DFT results

Within GAM, cubic HfAgCu4 [F-43m, cubic] is found to have a near-Fermi-level density of states (DOS, window half-width ≈ 0.4 eV) of 0.425 states/eV per atom.

C substituting for B in SrCaPt8B2 [P6/mmm] (16.7% C) was studied in r2SCAN+SOC, where its near-Fermi-level density of states (DOS, window half-width ≈ 0.4 eV) equals 0.472 states/eV per atom.

Within r²SCAN, a Hf dopant on a Ti site in rhombohedral TiNiAl5 [R3m, rhombohedral] (1 in 4) is found to have a near-Fermi-level density of states (DOS, window half-width ≈ 0.4 eV) of 0.483 states/eV per atom.

I substituting for S in TiPt2SSe5 [P3m1] (1 in 4) was studied in rev-vdW-DF2, where its near-Fermi-level density of states (DOS, window half-width ≈ 0.4 eV) equals 0.385 states/eV per atom.

Within LAK, cubic La6AlCrO2 [Fm-3m, cubic] is found to have a near-Fermi-level density of states (DOS, window half-width ≈ 0.4 eV) of 0.792 states/eV per atom, a spin polarisation near the Fermi level of -3.15 % and a maximum atom-resolved spin moment of 4.048 Bohr magnetons.

As substituting for Si in BaAu3Si [P21/m] (1 in 6) was studied in r²SCAN, where its near-Fermi-level density of states (DOS, window half-width ≈ 0.4 eV) equals 0.355 states/eV per atom.

Within r2SCAN+SOC, a neutral Au vacancy defect in hexagonal SrAu2In [P6_3/mmc, hexagonal] (32-atom cell) is found to have a near-Fermi-level density of states (DOS, window half-width ≈ 0.4 eV) of 0.456 states/eV per atom.

A neutral Sb vacancy defect (site 2 of 3) in monoclinic In7As2Sb5 [C2/m, monoclinic] (42-atom cell) was studied in GGA-PBEsol, where its near-Fermi-level density of states (DOS, window half-width ≈ 0.4 eV) equals 0.512 states/eV per atom.

A Sn dopant on a Ga site in rhombohedral Zr3Ru4Ga [R-3m, rhombohedral] (1 in 4) was studied in r2SCAN+SOC, where its near-Fermi-level density of states (DOS, window half-width ≈ 0.4 eV) equals 0.356 states/eV per atom.

Within r2SCAN+D3(BJ), a neutral I self-interstitial in hexagonal ruthenium triiodide [P6_3/mcm, hexagonal] (24-atom cell) (remark: doubtful: the cells may differ in a second way, such as a distortion that only some of them made, so their differences needn't come from the stated change) is found to have a near-Fermi-level density of states (DOS, window half-width ≈ 0.4 eV) of 0.447 states/eV per atom.

Within HSE06, a Hf dopant on an Al site (6-fold site) in delta-Pd2Al3 (1 in 27) is found to have a near-Fermi-level density of states (DOS, window half-width ≈ 0.4 eV) of 0.204 states/eV per atom.

Within OFR2, neutral antisite Co on the Fe sublattice in cubic NbFeCo4 [F-43m, cubic] (24-atom cell) is found to have a near-Fermi-level density of states (DOS, window half-width ≈ 0.4 eV) of 1.210 states/eV per atom, a spin polarisation near the Fermi level of -57.72 %, a total magnetization of the cell of 26.86 Bohr magnetons and a maximum atom-resolved spin moment of 2.718 Bohr magnetons.